Calculated properties

| Formula | Space group | Case | Functional | Remark | γ_surf [J m⁻²] |
|---|---|---|---|---|---|
| Cu₅Al₂Si | I4/mmm | (100) slab, film 9.4 angstroms in thickness | LDA | doubtful: it includes the strain energy of another functional's geometry | 1.55 |
| AgInSn₂ | P4/mmm | (110) slab, film 11.7 angstroms in thickness | MS-B86bl | doubtful: it includes the strain energy of another functional's geometry | 0.41 |